Calculated properties

Crystal & Symmetry & Case & Method & Remark & Result \\
\hline
TiRuRhIr & Pmmm & Ir-193 Moessbauer spectrometry & r²SCAN & - & iridium quadrupole splitting Δ -1.10 mm/s; electric field gradient V$_{zz}$ at Ir -6.42 ×10²¹ V/m²; iridium electric field gradient (EFG) asymmetry parameter 0.86 \\
SiC$_2$N$_4$(110) [Pn$\bar{3}$m] on InSb(110) [F$\bar{4}$3m] & - & - & r2SCAN+rVV10 & - & shortest interatomic distance across the interface 3.51 Å \\
Li$_3$CaCrN$_3$ & R$\bar{3}$ & - & r2SCAN shifted to the HSE06 gap & - & linear absorption coefficient (direct transitions, 589 nm) 28 per μm \\
CaZnP$_{14}$ & Pnma & - & r²SCAN & - & ΔE$_{hull}$ 4 meV atom⁻¹ \\
germanium-antimony-tellurium glass (38 at.% Ge, 8 at.% Sb and 54 at.% Te) & - & - & r2SCAN with HSE06's shift & a learned potential made the glass; this method failed a lab check: Tauc gap, between like materials & calculated Tauc optical gap 0.444 eV \\
Ni$_4$IrPd & P4/mmm & - & r2SCAN+SOC & - & magnetocrystalline anisotropy constant -4.66 MJ/m³; MCA energy -0.42 meV per magnetic atom \\
Sm$_3$ONSe$_2$ & C2/m & - & r²SCAN & - & E$_f$ -2.52 eV atom⁻¹ \\
Cs$_6$Au$_2$BrCl$_3$ & C2/m & Au-197 Moessbauer spectrometry & r2SCAN+rVV10 & - & gold quadrupole splitting Δ 0.13 mm/s; electric field gradient V$_{zz}$ at Au 1.20 ×10²¹ V/m²; gold electric field gradient (EFG) asymmetry parameter 0.03 \\
Ni$_2$Ir & C2/m & - & r2SCAN+SOC & - & m$_{orb}$(Ir) for M ∥ [1 0 0.64] 0.105 μB; m$_{orb}$(Ir) for M ∥ [−0.11 0 1] 0.112 μB \\
YSi$_3$N$_5$ & P2$_1$2$_1$2$_1$ & Si$_\text{N}$ center, 4a site, fractional coordinates 0.18, 0.7, 0.7, growth limit where the defect forms most readily & r2SCAN with HSE06 band edges & further charges may be stable & formation energy at the VBM for charge state +2 -0.19 eV \\
Ni$_2$IrPd & P4/mmm & - & r2SCAN+SOC & - & magnetocrystalline anisotropy constant -1.41 MJ/m³; MCA energy -0.22 meV per magnetic atom \\
GeOSe & P2$_1$/c & - & r2SCAN+rVV10 & - & Se a-axis RMS displacement at 298 K 0.136 Å; rms displacement u$_{rms}$ of Se along [010] at T = 298 K 0.196 Å; Se c-axis RMS displacement at 298 K 0.105 Å \\
La$_3$Co$_4$Ga$_4$ & I$\bar{4}$3m & - & r2SCAN+SOC & - & orbital magnetic moment of lanthanum with spins along [1 0 $\bar{1}$] -0.001 μB; orbital magnetic moment of lanthanum with spins along [101] 0.004 μB \\
HgPdSe$_2$ & C2/m & - & r2SCAN+rVV10 & - & electric field gradient V$_{zz}$ at Hg -61.5 ×10²¹ V/m²; mercury electric field gradient (EFG) asymmetry parameter 0.13; magnitude of the Hg quadrupole coupling constant 575 MHz; position of the highest-frequency peak in the mercury NQR spectrum 288 MHz \\
MgPSe$_3$/BiTeBr vdW heterojunction & - & - & r2SCAN+rVV10 & - & interfacial dipole -0.021 eV \\
YAgSe$_2$ & P2$_1$2$_1$2$_1$ & Se$_\text{i}$ center, under the most favorable growth conditions for the defect & r2SCAN with HSE06 band edges & further charges may be stable & formation energy at the VBM for charge state -2 3.35 eV \\
Pm-3m LuMg(100) on I41md TaP(001) & - & - & r2SCAN+rVV10 & the work of separation and contact potential missed their lab checks & work per unit area to separate the interface into two free surfaces 2.80 J m-2; shortest interatomic distance across the interface 2.60 Å \\
ZrCoAs & Pnma & - & r2SCAN+SOC & - & magnetocrystalline anisotropy constant 0.047 MJ/m³; MCA energy 0.013 meV per magnetic atom \\
NiIr$_2$InB & P4/mmm & - & r²SCAN & - & magnitude of the Ir quadrupole coupling constant 403 MHz; position of the highest-frequency peak in the iridium NQR spectrum 204 MHz \\
ZnS & P3m1 & free holes & HSE06+SOC & - & maximum power factor divided by relaxation time at 300 K 8.1 ×10¹⁰ W/(m K² s); maximum power factor divided by relaxation time at 600 K 25 ×10¹⁰ W/(m K² s); maximum power factor divided by relaxation time at 900 K 44 ×10¹⁰ W/(m K² s) \\
La$_2$OSeF$_2$ & R$\bar{3}$m & Zr$_\text{La}$ center, Wyckoff 6c, x = 0, y = 0, z = 0.13, in the chemical potential limit that most favors the defect & r2SCAN with HSE06 band edges & further charges may be stable & defect formation energy at mid-gap -0.06 eV \\
Mg$_4$Au$_5$In & P4/mmm & - & r²SCAN & - & Pugh ratio (K/G) 5.43 \\
Fe$_5$Co$_3$ & P4/mmm & - & r2SCAN+SOC & - & magnetocrystalline anisotropy constant -0.077 MJ/m³; MCA energy -0.0055 meV per magnetic atom \\
Ca3AsN & Pnma & V on Ca's site, site 4c at 0.01 0.25 0.04, in the growth that favours it most & r2SCAN with HSE06 band edges & - & formation energy at the VBM for charge state +3 -0.43 eV; formation energy at the VBM for charge state +2 -0.29 eV \\